1. 4H-silicon carbide [P6_3mc, hexagonal], titanium–oxygen complex (TiSi–OC), 4H polytype, charge +1, spin 1/2, on the hexagonal site of C and the quasi-cubic site of Si, about Cs symmetry, nucleus: C with 3 Si at 1.83 to 1.85 Å and 1 Ti at 2.00 Å, 2.0 Å from the atom with the most spin, mean of 2 alike: DD-PBE0 on HSE06 geometries isotropic ¹³C hyperfine coupling constant -9.87 MHz, b(¹³C) (where A∥ = a + 2b) 0.61 MHz, spin density integrated over the atom's Voronoi cell -0.004 electrons
2. ordered Hf0.5Zr0.5O2 [Pc, monoclinic], sulfur on the oxygen site (SO), polar orthorhombic phase, Hf and Zr in alternate (001) planes, charge -1, spin 1/2, on the O site with 1 Hf and 2 Zr at a mean 2.11 Å, about C1 symmetry, nucleus: S with 2 Zr at 2.37 to 2.41 Å, 2 Hf at 2.47 to 3.00 Å and 2 O at 2.62 to 2.72 Å, part of the defect, 2.37 Å from the atom with the most spin: HSE06 ³³S nuclear quadrupole coupling constant -7.44 MHz, nuclear quadrupole coupling asymmetry η 0.52, spin density integrated over the atom's Voronoi cell 0.012 electrons, s-orbital spin population in the atom's PAW sphere -0.001 electrons, l = 1 component of the spin population in the atom's PAW sphere -0.006 electrons, integrated d spin density inside the atomic PAW sphere 0.005 electrons
3. gaseous propionic acid (EtCOOH), C atom (bonded to 3 H and C), isolated molecule: all-electron r2SCAN ΔSCF on r2SCAN+rVV10 geometries C 1s CLS relative to C coordinated to 4 H in an isolated CH4 molecule 0.08 eV
4. tetragonal rutile tin dioxide, bismuth on the tin site (BiSn), charge 0, spin 1/2, about D2h symmetry, nucleus: Sn with 6 O at 2.06 to 2.07 Å, 5.73 Å from the atom with the most spin, mean of 8 alike: HSE06 (remark: the isotropic part lacks core polarization) smallest-magnitude ¹¹⁹Sn A-tensor principal component -40.1 MHz, ¹¹⁹Sn hyperfine A-tensor eigenvalue with the second-largest absolute value -40.2 MHz, largest-magnitude ¹¹⁹Sn A-tensor principal component -41.1 MHz
5. NbN(100) from a bare start, with 10.3 N per nm² substituted, each by 3 F, 0.78 nm² surface cell: rev-vdW-DF2//r2SCAN+rVV10 (remark: a rebuilt layer, which a real surface needn't reach; the slab may be too thin) work function 6.30 eV, work-function difference, modified minus unmodified surface 2.74 eV
6. N on O's site near the interface of amorphous Al2O3 on amorphous In3GaZn2O8, 0.2 Å into the amorphous Al2O3 from interface 1, at a site bonded to 3 Al, Fermi level at the VBM of amorphous In3GaZn2O8, against N2 molecules and O2 molecules: HISS (remark: one site in one model; not converged with the cell's size; not checked against measurements) E_f (q = +2) 1.55 eV
7. non-crystalline In–Ga–Zn oxide with [In]:[Ga]:[Zn] = 2:1:3, Zn atom (bonded to 4 O at 1.94 to 2.05 Å), quenched, defect-free, sample ID 5: LAK on r2SCAN geometries (remark: such values missed their lab check; a learned potential made the glass) C_Q(⁶⁷Zn) -14.1 MHz
8. AsH3 on F-functionalized α-cristobalite SiO2(101) (4.9 F per nm²), molecular adsorption, coverage 0.61 nm⁻²: r2SCAN+rVV10 surface distortion energy 0.01 eV, deformation energy of the adsorbate 0.00 eV, interaction energy (E_int) of the distorted fragments, adsorbate and surface -0.25 eV, nonlocal dispersion contribution to the adsorption energy -0.13 eV, ΔZPE_ads 0.02 eV, highest adsorbate harmonic frequency 2215 1/cm